Computed values

Task: estimate the r2SCAN meta-GGA result for fcc Ir Σ3(112)[1-10] symmetrical tilt grain boundary with Mo solute (most stable site, solute coverage of 1 atom per 0.72 nm²).
Answer: shortest Mo-Ir distance from the solute 2.65 Å, Bader charge of the Mo solute 1.21 e and Voronoi polyhedral volume of the Mo solute atom 14.0 Å³